{"formula": "Y2SrS4", "sg": "Pnma, #62", "case": "Li_Sr", "xc": "HSE06", "(+/-) defect level above the top of the valence band [eV]": 0.34, "(+/-) defect level below the bottom of the conduction band [eV]": 2.43}
{"formula": "ordered Sr0.8Ca0.2O", "sg": "I4/m, #87", "case": "Li_Ca", "xc": "r2SCAN with HSE06 band edges", "remark": "further charges may be stable", "(0/-) defect level above the top of the valence band [eV]": 0.88, "(0/-) defect level below the bottom of the conduction band [eV]": 4.01}
{"formula": "Ga2Na2GeO6", "sg": "C2/m, #12", "case": "N_O, 4i site at (0.25, 0, 0.31)", "xc": "HSE06", "(+/0) defect level above the top of the valence band [eV]": 0.92, "(+/0) defect level below the bottom of the conduction band [eV]": 4.23, "(0/-) defect level above the top of the valence band [eV]": 2.21, "(0/-) defect level below the bottom of the conduction band [eV]": 2.94}
{"formula": "CaZn2As2", "sg": "P-3m1", "case": "Zn on Ca's site", "xc": "r2SCAN with HSE06 band edges", "(0/-) defect level above the top of the valence band [eV]": 0.88, "(0/-) defect level below the bottom of the conduction band [eV]": 0.40}